CrVO2(OH)2 (P21/c), (111) surface; r2SCAN+rVV10; surface energy σ 1.5 J m-2
Ba1 Ca1 Cl1 P1 (10-17) surface (No. 160); r²SCAN; surface energy σ 0.4 J m-2
Ca5MgZn8O2N8 (P63mc), (10-12) surface; r²SCAN (remark: may be polar); surface energy σ 1.6 J m-2
Co2 Fe1 Ni3 Pt3 (013) surface (No. 44); r²SCAN; surface energy σ 1.9 J m-2
Ge1 Mg6 Sb1 (102) surface (No. 129); r²SCAN; surface energy σ 0.6 J m-2
Se1 Sn3 Te2 (310) surface (No. 62); r2SCAN+rVV10; surface energy σ 0.4 J m-2
W2B (I4/mcm), (103) surface; r²SCAN; surface energy σ 3.5 J m-2
ordered ZnSnAs0.5P1.5 (101) surface (No. 5); r²SCAN; surface energy σ 0.8 J m-2